tetragonal MgIn2Se4 (P-42m) | HSE06 | calculated largest spacing between adjacent energy levels near the Fermi level: 2.027 eV | calculated HOMO-LUMO energy gap ΔEHL: 2.027 eV
IrN2 (P21/c) | HSE06 | calculated largest spacing between adjacent energy levels near the Fermi level: 1.153 eV | calculated HOMO-LUMO energy gap ΔEHL: 1.153 eV
Hg2Zn3S4Se (Cm), Cl substituting for S (site 3 of 4), 1 in 20 | r²SCAN | calculated largest spacing between adjacent energy levels near the Fermi level: 1.055 eV | calculated HOMO-LUMO energy gap ΔEHL: 0.000 eV
triclinic KAuCdSe2 (P-1) | r2SCAN+SOC | calculated largest spacing between adjacent energy levels near the Fermi level: 2.046 eV | calculated HOMO-LUMO energy gap ΔEHL: 2.046 eV